DFT results

1. cubic cobalt disilicide (Fm-3m, no. 225), suspended (100)-oriented film, 1.24 nm in thickness,, 9 atomic layers, both faces Si-terminated, with 7.1 N atoms/nm² adsorbed in an ordered layer on the top face: DFT (r2SCAN) geometry-optimised interlayer separation (layers 1 and 2 from the top) 1.138 angstrom, geometry-optimised interlayer separation (layers 2 and 3 from the top) 1.435 angstrom, geometry-optimised interlayer separation (layers 3 and 4 from the top) 1.299 angstrom
2. a shorted capacitor of tetragonal (P4mm) KNbO3 (001) between TiC(001) electrodes, 16 cation planes thick, ending in NbO2 below and KO above, rock-salt TiC strained to fit the film, abrupt single-domain model: r2SCAN+rVV10 (remark: not checked against measurements; the electrode is strained by up to 8.1%) energy per unit area for upward polarization relative to downward 0.01 J m⁻²